Simulation summary

## trigonal InGaAs₂ [P3m1], Ge_Ga, under -1.5% of biaxial strain in the (0001) plane, 1 in 9
PET-MAD-S 1.6 (machine-learned potential) results
substitutional energy: 1.0 eV

## NbC [F-43m], Sb substituting for Nb, 1 in 16
DFT-LDA results
remark: doubtful: it includes the strain energy of another functional's geometry
substitutional energy: 3.3 eV